Computed values

Task: estimate the PBE0@PBE result for Ba1 Ca1 O6 Sn2 (space group P4/mmm).
Answer: calculated VBM–CBM gap 3.23 eV

Task: estimate the PBEsol result for ordered MgSe0.4Te0.6 (space group C2/m).
Answer: calculated smallest direct gap 0.900 eV

Q: What does r2SCAN give for cubic trisodium bismuthide (external pressure of 2 GPa)?
A: The effective mass of electrons is 0.05 m0.

Q: What does MACE-MPA-0 (machine-learned potential) give for BaSiO3 (barium metasilicate) (space group Amm2) (+2% isotropic strain within the (001) plane)?
A: The strain energy is 7.888 meV/atom and the half-trace of the in-plane stress tensor (compression negative) is 4.376 GPa.

Task: estimate the PBE result for GaSc3AlN5 (space group R3m).
Answer: hole eff. mass (directional harmonic avg.) 0.642 m0

Q: What does PBE give for Pb3 V1 (space group Pm-3n) (remark: doubtful: it includes the strain energy of another functional's geometry)?
A: The ΔEf is 0.50 eV/atom.

Task: estimate the HSE06 result for wurtzite indium mononitride (space group P6_3mc).
Answer: calculated VBM–CBM gap 0.73 eV
When it is measured, the band gap is 0.7 eV (approximate).

Task: estimate the PBE result for Rb4HCl3 (space group Imma) (remark: doubtful: it includes the strain energy of another functional's geometry).
Answer: energy per atom referenced to the P4/mmm atomic arrangement -1.526 meV/atom

Task: estimate the revPBE result for willemite-II trisilicon tetranitride (remark: doubtful: it includes the strain energy of another functional's geometry).
Answer: relative energy vs. the P31c polymorph 106.1 meV/atom

Task: estimate the PBE result for Co4 Mn3 P4 W1 (space group Pm) (biaxially strained by +2.25% in the (100) plane, cell otherwise fixed).
Answer: mean distance to the closest neighbouring atom 2.311 Å, minimum first-shell distance around Co 2.203 Å and longest Co–neighbour distance in the first coordination sphere 2.779 Å

Q: What does PET-OMat-S (machine-learned potential) give for ordered CdSe0.5Te0.5 (space group P3m1)?
A: The arithmetic mean of the Voigt and Reuss shear moduli is 13.68 GPa, the VRH Young's modulus is 36.70 GPa and the relative energy vs. the R3m polymorph is 0.87 meV/atom.

Q: What does vdW-DF-cx give for Nb1 O6 Pb2 Zr1 (space group Pmm2)?
A: The density of states within about 0.2 eV of the Fermi energy is 0.395 states/eV per atom.